First-principles data

rev-vdW-DF2 gives O interstitial inside the layer of free-standing monolayer 2H-WSe$_{2}$ (remark: not checked against measurements) a binding energy of the free neutral atom to the sheet (positive if bound) of 3.57 eV. rev-vdW-DF2 predicts that Co interstitial inside the layer of free-standing monolayer 2H-WS$_{2}$ (remark: the same atoms are lower as another defect; not checked against measurements) has a binding energy of the free neutral atom to the sheet (positive if bound) of -0.16 eV.